TaW3 in No. 8
functional: r2SCAN
average volume of tantalum atoms by Bader partitioning: 14.4 Å^3
average volume of tungsten atoms by Bader partitioning: 17.0 Å^3

Cr5Se6S2 in P-3m1
functional: r2SCAN
average volume of chromium atoms by Bader partitioning: 10.2 Å^3
average volume of selenium atoms by Bader partitioning: 26.2 Å^3
average volume of sulfur atoms by Bader partitioning: 25.2 Å^3

Cs3La2NpS6 in C2/m
functional: r2SCAN+rVV10
average volume of cesium atoms by Bader partitioning: 37.3 Å^3
average volume of lanthanum atoms by Bader partitioning: 21.7 Å^3
average volume of neptunium atoms by Bader partitioning: 21.8 Å^3
average volume of sulfur atoms by Bader partitioning: 33.9 Å^3

Sc6Ni7Zn16 in No. 225
functional: r2SCAN
average volume of scandium atoms by Bader partitioning: 12.6 Å^3
average volume of nickel atoms by Bader partitioning: 15.0 Å^3
average volume of zinc atoms by Bader partitioning: 15.1 Å^3

CaNiSiN in P4/nmm
functional: r2SCAN
average volume of calcium atoms by Bader partitioning: 12.2 Å^3
average volume of nickel atoms by Bader partitioning: 14.2 Å^3
average volume of silicon atoms by Bader partitioning: 11.4 Å^3
average volume of nitrogen atoms by Bader partitioning: 17.9 Å^3

BaSrIrCu in No. 160
functional: r2SCAN+rVV10
average volume of barium atoms by Bader partitioning: 39.6 Å^3
average volume of strontium atoms by Bader partitioning: 38.2 Å^3
average volume of iridium atoms by Bader partitioning: 32.2 Å^3
average volume of copper atoms by Bader partitioning: 19.1 Å^3

LaPdAs in No. 187
functional: r2SCAN
average volume of lanthanum atoms by Bader partitioning: 21.6 Å^3
average volume of palladium atoms by Bader partitioning: 22.1 Å^3
average volume of arsenic atoms by Bader partitioning: 23.9 Å^3

Pd16B3 in No. 15
functional: r2SCAN
average volume of palladium atoms by Bader partitioning: 15.5 Å^3
average volume of boron atoms by Bader partitioning: 5.4 Å^3

CaY5As6 in C2/m
functional: r2SCAN+rVV10
average volume of calcium atoms by Bader partitioning: 13.6 Å^3
average volume of yttrium atoms by Bader partitioning: 15.6 Å^3
average volume of arsenic atoms by Bader partitioning: 34.2 Å^3

PdGaSn in F-43m
functional: r2SCAN
average volume of palladium atoms by Bader partitioning: 20.8 Å^3
average volume of gallium atoms by Bader partitioning: 17.2 Å^3
average volume of tin atoms by Bader partitioning: 21.9 Å^3

MgHfCoIr in F-43m
functional: r2SCAN
average volume of magnesium atoms by Bader partitioning: 5.0 Å^3
average volume of hafnium atoms by Bader partitioning: 13.0 Å^3
average volume of cobalt atoms by Bader partitioning: 16.6 Å^3
average volume of iridium atoms by Bader partitioning: 27.1 Å^3

NaLaCr2O8 in I-4m2
functional: r2SCAN
average volume of sodium atoms by Bader partitioning: 8.5 Å^3
average volume of lanthanum atoms by Bader partitioning: 18.0 Å^3
average volume of chromium atoms by Bader partitioning: 7.1 Å^3
average volume of oxygen atoms by Bader partitioning: 16.7 Å^3